Computed values

With r2SCAN molecular dynamics, we obtain for the recoil ejection of SiCl from the surface of H-terminated Si0.5Ge0.5(100)-(2×1), one H per dimer atom, with Cl replacing H at 3.3 nm⁻² (kick along the outward normal to the group SiCl as a whole, which has 3 Si-Ge bonds to the surface and whose Si lies 1.93 Å below the highest atom, 1.22 nm² cell at 0 K, one trajectory after a recoil of 8.046 eV) a ΔE_pot at 10.31 fs of 0.84 eV, a ΔE_pot at 23.69 fs of 2.75 eV, a ΔE_pot at 36.5 fs of 4.21 eV, a ΔE_pot at 54.1 fs of 5.13 eV, a ΔE_pot at 73.9 fs of 5.37 eV and a ΔE_pot at 98.1 fs of 5.84 eV.

With r2SCAN on HSE06 geometries, we obtain for the complex formed by a substitutional silicon impurity at the aluminum site and hydrogen in an interstitial position in θ-aluminium oxide in C2/m (charge +1, spin 1/2, on the Al site with 4 O at a mean 1.77 Å, about C1 symmetry, nucleus: O with 1 Si at 1.66 Å and 2 Al at 1.91 to 1.96 Å, 2.16 Å from the atom with the most spin) (remark: this charge is never the stable one) a Voronoi spin population of the atom of 0.059 electrons.

Calculations on the reaction H2O(g) → O(surface) + H2(g) on O/H:Ge(100)-(2×1) (one H on every dimer atom, 12.5 O nm⁻²) (1.28 nm² cell) with (RPA+rSE)@PBEsol//r2SCAN+rVV10 (remark: r2SCAN+rVV10 missed its lab check on metals; a rebuilt layer, which a real surface needn't reach) yield a coverage-averaged reaction energy, 0 → this coverage of -0.48 eV.

With r2SCAN+rVV10, we obtain for AlMe2(OiPr) adsorbed on α-cristobalite SiO2(101) with 4.9 F per nm² (coverage 0.61 per nm², intact) a surface deformation energy of 3.44 eV, an adsorbate strain energy (distortion/interaction analysis) of 0.90 eV, an adsorbate-surface interaction energy E_int at the adsorbed geometry of -5.72 eV and a nonlocal correlation contribution to the adsorption energy (dispersion) of -0.48 eV.

Calculations on the clean Ir(100) surface after uptake of 0.9 I atoms/nm² (1.18 nm² cell) with r2SCAN+rVV10 yield an avg. Bader partial charge prior to modification, surface Ir binding 1 added I of -0.06 e, a Q_Bader (mean, after modification) of surface Ir bonded to 1 added I of -0.06 e, an average backbond length to Ir before the modification for surface Ir bound to 1 of the added I (intact backbonds only) of 2.673 Å and a ⟨d(Ir–Ir)⟩ of the intact back bonds after modification for surface Ir bonded to 1 of the added I atoms of 2.699 Å.

With r2SCAN+rVV10, we obtain for a bilayer of GaSe-type Ga2SeTe (Se-Ga-Ga-Te from the bottom) in AbbA BaaB stacking (sites lettered from the bottom, anions in capitals) (remark: not checked against measurements) a potential step (top vacuum minus bottom vacuum) of 686.2 mV and a Δne transferred from the lower to the upper layer of 0.95 ×10¹² cm⁻².

Calculations on Ge on Zr's site next to Ti on Zr's site in monoclinic ZrO2 in P21/c (charge +1, spin 1/2, about C1 symmetry, nucleus: O with 1 Ge at 1.88 Å, 2 Zr at 2.26 to 2.77 Å and 1 Ti at 2.44 Å, 2.3 Å from the atom with the most spin) with DD-PBE0 on HSE06 geometries (remark: a lower, rearranged state exists) yield a Fermi contact hyperfine coupling a_iso of ¹⁷O of -48.4 MHz, an axial component of the ¹⁷O hyperfine tensor, (A∥ − A_iso)/2 of -41.0 MHz, a ¹⁷O quadrupole coupling constant of 5.60 MHz and a Voronoi spin population of the atom of 0.253 electrons.

Calculations on the reaction Si-O + CH3OH → Si-OCH3 + H-O of one molecule with one Si-O bond in borophosphosilicate glass (Si28B6P4O75, B:P:Si = 3:2:14) (at one 1.66 Å bond picked for a low transition state, with the attacked Si bonded to 4 O, and the leaving O to 1 P and 1 Si at an angle of 123° to the bond, at the transition state) with r2SCAN+rVV10 (remark: the glass is a bond-switching model; other bonds change too; a higher saddle may lie on the way) yield a Si(attacked)–O(leaving) distance of 2.28 Å, a distance from the molecule-derived O to the attacked Si site of 1.75 Å, a distance between the O of the molecule and the transferred H of 1.01 Å and an internuclear distance r from the migrating H to the leaving-group O of 2.33 Å.

Calculations on a Ga atom (bonded to 5 O; 3.91 Å from the defect) at interstitial H (charge -1; as H on metal; nearest metals Zn at 1.6 Å, Ga at 1.7 Å, Ga at 3.2 Å, Ga at 3.5 Å and Zn at 3.6 Å) in a-InGaZnO (In:Ga:Zn = 2:3:1) with HSE06 on r2SCAN geometries (remark: such values missed their lab check; a learned potential made the glass; usually not the lowest form at this charge; the sign means little, as η is near 1) yield a ⁷¹Ga quadrupole coupling C_Q (eQV_zz/h) of -17.8 MHz.

With one-shot HSE06 on r2SCAN+rVV10 orbitals and geometries, we obtain for a free-standing (100) film of 6 cation layers cut from polar orthorhombic (Pca21) HfO2 (polar axis c, 1×2 cell, bare, doped with 1 Ca for Hf and 1 O vacancy per 51 Å² cell, dopants in the outermost cation layer) (remark: not checked against measurements; the doped film is only metastable) a ΔE_sol per Ca, B1 CaO → m-HfO2 of -0.170 eV per Ca.

With CCSD(T)//ωB97X-D3(BJ), we obtain for the gas-phase dissociative electron attachment e⁻ + La(SiMe3)Cl2 → LaCl2 + SiMe3⁻ (remark: not checked against measurements) a thermodynamic energy threshold E_thr at 0 K of 1.47 eV.

With ωB97X-D3(BJ), we obtain for gaseous VEt3(OH)⁺ (singlet, cation of: triethyl(hydroxo)vanadium) a largest C–V–O bond angle of 105 °.

Calculations on (001) cleavage of IrSi (iridium monosilicide) in Pnma (MnP-type structure, axes b < a < c, cut between atomic planes 0.79 Å apart, with Si outermost on both sides) with r2SCAN (remark: r2SCAN probably overstates the clean faces' magnetism) yield a largest magnetic moment on any atom after rigid separation by 3.6 Å of 0.13 Bohr magnetons and a maximum atomic moment m_max in the large-separation limit of rigid cleavage of 0.13 Bohr magnetons.

Calculations on the etch step (*C)2(*CH)CH + Cl(g) → (*C)2(*CH)C• + HCl(g) (Cl• taking H) on hydrogen-terminated diamond(100) (2×1), a single H on every dimer atom (1.01 nm² cell) with HSE06-D3(BJ)//r2SCAN+rVV10 with a CCSD(T) cluster correction (remark: not checked against measurements; without the halogen atom's spin-orbit coupling) yield an energy of the separated products relative to the separated reactants of 0.25 eV.

Calculations on H_i close to the Si(001)–Si2N2O boundary (0.4 Å into the amorphous Si2N2O from interface 2, bonded to 1 N at charge +1, bonded to 1 N at charge -1) with HSE06 (remark: one site in one model; the H stays a proton, with its electrons on the stack's own atoms) yield a net magnetic moment (spin only) in charge state 0 of 1 Bohr magnetons, a closest-neighbor bond length of the H atom, to N, charge state 0 of 1.009 Å, an IAO charge of the H atom, charge state 0 of 0.32 e and a largest atomic Hirshfeld spin population, on Si, charge state 0 of 0.41 Bohr magnetons.

With PBEsol on r2SCAN geometries, we obtain for Hf migration by the vacancy mechanism in PtAl2 in Fm-3m (on Al's site, paired with a vacancy of Al, rich limits set by the pure elements or spontaneous vacancies, ignoring other compounds) (remark: the same calculation in r2SCAN missed its lab check; diffusion in real samples may be far faster) an activation energy of diffusion with equilibrium vacancies, Pt-rich of 2.01 eV and an activation energy of diffusion with equilibrium vacancies, Al-rich of 3.31 eV.